Simulation summary

r²SCAN predicts that hexagonal Ga₂MnHf₆ [P-62m] has a 4p orbital population per Ga atom (occupied states) of 2.5 and an E_F-referenced center of mass of the occupied Ga 4p partial DOS of -2.37 eV.
r²SCAN gives Rh5GaAl4 [P4/mmm] (remark: metallic, and in good metals electrons carry most of the heat) a B/G ratio of 1.98, a longitudinal wave velocity of 6.45 km/s, a shear sound velocity of 3.54 km/s, an average speed of sound of 3.95 km/s, a Debye temperature of 497 K and a minimum lattice thermal conductivity of 1.3 W m⁻¹ K⁻¹.
r²SCAN predicts that tetragonal Ni₁₅Fe₄As [P4/mmm] has a net magnetization of 1.13 Bohr magnetons per atom.
r²SCAN gives LaNi2Al2 [P4/nmm] an average net Bader charge per La atom of 1.45 e, an average net Bader charge per Ni atom of -1.91 e and an average net Bader charge per Al atom of 1.19 e.
r²SCAN gives monoclinic Fe₄Zr₂HfAs₄ [Pm] an E_form of -0.62 eV per atom.
HSE predicts that monoclinic UTlCl₆ [C2/m] has a calculated energy gap of 3.44 eV.
r²SCAN gives monoclinic GaRhCa₄ [C2/c] a mean atoms-in-molecules (AIM) basin volume for Ca of 18.2 Å³, a mean atoms-in-molecules (AIM) basin volume for Rh of 38.7 Å³ and a mean atoms-in-molecules (AIM) basin volume for Ga of 60.2 Å³.
r²SCAN predicts that tetragonal Cu₃Ca₆N₅ [P4₂mc] has a bulk modulus B_0 of 80 GPa.
r²SCAN+rVV10 shifted to the HSE06 gap predicts that orthorhombic C₁₂H₁₂DyNaO₁₂ [C222₁] (remark: 4f levels left out) has a direct absorption onset at α = 1 μm⁻¹ of 4.47 eV, a calculated blueshift of the absorption onset from the bandgap of 0.70 eV, a direct absorption onset at α = 10 μm⁻¹ of 4.51 eV, a direct absorption coefficient at 589 nm of 0.00 per μm and an ideal solar cell efficiency for a 0.5 μm thick absorber with direct absorption only of 0.0 %.
r²SCAN gives orthorhombic RbOH [Cmc2₁] an elastic constant C11 of 51.0 GPa, an elastic constant C12 of 10.4 GPa, an elastic constant C13 of 20.7 GPa, an elastic constant C22 of 41.3 GPa, an elastic constant C23 of 19.6 GPa and an elastic constant C33 of 42.2 GPa.
r²SCAN gives FrK2Yb(PO4)2 [P-3m1] a calculated energy gap of 0.92 eV.
r²SCAN+rVV10 predicts that rhombohedral AcHI [R-3m] has a resistivity–mean free path product along the worst axis of 838 ×10⁻¹⁶ Ω m².